{"compound": "uncovered TiN(100) surface", "system": "reaction SiCl3* → SiCl2* + Cl* (further dissociation; following Si2Cl6 → SiCl3* + SiCl3*; the grafted Si is bonded to no atom of the surface; SiCl3 = trichlorosilyl), surface cell area 1.16 nm²", "method": "r2SCAN+rVV10", "remark": "its electronic state is in doubt", "Bader charge of the reacting Ti atom at the transition state [e]": 1.86, "Bader charge of the reacting Si atom at the transition state [e]": 1.40, "Bader charge of the reacting Cl atom at the transition state [e]": -0.68}